Calculated properties

* orthorhombic WO(PO$_4$) (Pnma): DFT (r2SCAN) density 4.96 g/cm^3, E$_{hull}$ (compound itself excluded from the hull) 13 meV per atom, E$_{coh}$ 5.95 eV per atom, DOS(E$_F$) 0.27 per eV per atom
* orthorhombic Cs$_2$LuCl$_5$ (Cmcm): DFT-PBE density 3.27 g/cm^3, E$_{hull}$ (compound itself excluded from the hull) 8 meV per atom, E$_{coh}$ 3.81 eV per atom
* trigonal PdAu$_3$Sn$_6$ (P3m1): DFT (r2SCAN) density 9.91 g/cm^3, E$_{hull}$ (compound itself excluded from the hull) 23 meV per atom, E$_{coh}$ 3.56 eV per atom, DOS(E$_F$) 0.37 per eV per atom
* hexagonal lithium iodide (P6$_3$/mmc): r2SCAN+rVV10 density 4.21 g/cm^3, E$_{hull}$ (compound itself excluded from the hull) -936 meV per atom, E$_{coh}$ 2.90 eV per atom; vs expt.: LiI (Fm-3m): density = 4.08 g/cm³ (theoretical density), cohesive energy = 128.5 kcal/mol, or 2.786 eV per atom
* orthorhombic chromium dioxide (Pmmn): DFT-PBE density 3.79 g/cm^3, E$_{hull}$ (compound itself excluded from the hull) 111 meV per atom, E$_{coh}$ 5.25 eV per atom, DOS(E$_F$) 0.32 per eV per atom; vs expt.: CrO2 (P42/mnm): cohesive energy = 5.16 eV per atom; CrO2 (tetragonal, P42/mnm): density = 4.89 g/cm³ (298 K)
* hexagonal lutetium bismuthide (P6$_3$/mmc): DFT (r2SCAN) density 10.45 g/cm^3, E$_{coh}$ 4.20 eV per atom, DOS(E$_F$) 0.118 per eV per atom
* tetragonal CsMn(CN)$_3$ (I4/mmm): r2SCAN+rVV10 density 3.32 g/cm^3, E$_{hull}$ (compound itself excluded from the hull) 104 meV per atom, E$_{coh}$ 5.48 eV per atom
* Fe3Al2 (R-3m): DFT (r2SCAN) density 5.96 g/cm^3, E$_{coh}$ 4.37 eV per atom, DOS(E$_F$) 0.73 per eV per atom
* hexagonal KAgTe (P6$_3$/mmc): r2SCAN+rVV10 density 4.95 g/cm^3, E$_{hull}$ (compound itself excluded from the hull) -32 meV per atom, E$_{coh}$ 2.94 eV per atom
* Heusler LuPd2In (Fm-3m): DFT-PBE density 10.96 g/cm^3, E$_{coh}$ 4.30 eV per atom, DOS(E$_F$) 0.47 per eV per atom
* Na5BiO4 (Cm): DFT (r2SCAN) density 3.97 g/cm^3, E$_{hull}$ (compound itself excluded from the hull) 108 meV per atom, E$_{coh}$ 3.30 eV per atom
* MnFeP2 (Pmc21): DFT (r2SCAN) density 6.06 g/cm^3, E$_{hull}$ (compound itself excluded from the hull) 4 meV per atom, E$_{coh}$ 4.17 eV per atom, DOS(E$_F$) 0.32 per eV per atom
* cubic KBaCrF$_6$ (F$\bar{4}$3m): r2SCAN+U density 4.25 g/cm^3
* cubic LuF$_2$ (Fm$\bar{3}$m): DFT (r2SCAN) density 8.72 g/cm^3, E$_{hull}$ (compound itself excluded from the hull) 525 meV per atom, E$_{coh}$ 5.41 eV per atom, DOS(E$_F$) 0.14 per eV per atom
* trigonal Cs$_2$PuF$_6$ (P$\bar{3}$m1): DFT (r2SCAN) density 5.56 g/cm^3, E$_{hull}$ (compound itself excluded from the hull) -23 meV per atom, E$_{coh}$ 4.65 eV per atom
* tetragonal CsRbF$_2$ (P4/mmm): r2SCAN+rVV10 density 5.05 g/cm^3, E$_{hull}$ (compound itself excluded from the hull) 57 meV per atom, E$_{coh}$ 3.71 eV per atom
* monoclinic CaMgPN$_3$ (Cc): DFT (r2SCAN) density 3.13 g/cm^3, E$_{coh}$ 4.78 eV per atom
* double perovskite Ba$_2$CdReO$_6$: DFT (r2SCAN) density 7.66 g/cm^3, E$_{hull}$ (compound itself excluded from the hull) -16 meV per atom, E$_{coh}$ 5.31 eV per atom
* LuSBr (P4/nmm): r2SCAN+rVV10 density 5.92 g/cm^3, E$_{hull}$ (compound itself excluded from the hull) 194 meV per atom, E$_{coh}$ 5.08 eV per atom; vs expt.: LuSBr (FeOCl type, Pmmn): density = 5.67 g/cm³ (X-ray density)
* cubic Na$_{11}$Bi$_4$ (Pm$\bar{3}$m): DFT (r2SCAN) density 4.14 g/cm^3, E$_{coh}$ 1.86 eV per atom, DOS(E$_F$) 0.55 per eV per atom
* NaCrH3 (Pnma): DFT (r2SCAN) density 2.61 g/cm^3, E$_{coh}$ 2.42 eV per atom, DOS(E$_F$) 0.06 per eV per atom
* orthorhombic Mo$_3$Fe$_9$Ga$_4$Al$_2$ (Pmmn): DFT (LDA) density 8.99 g/cm^3, DOS(E$_F$) 0.23 per eV per atom
* tetragonal Li$_3$Ru$_4$Rh$_2$Si$_3$ (I4/mmm): DFT (r2SCAN) density 8.29 g/cm^3, E$_{coh}$ 5.09 eV per atom, DOS(E$_F$) 0.74 per eV per atom
* ErCu2In (Fm-3m): DFT (r2SCAN) density 9.73 g/cm^3, E$_{hull}$ (compound itself excluded from the hull) 31 meV per atom, DOS(E$_F$) 0.32 per eV per atom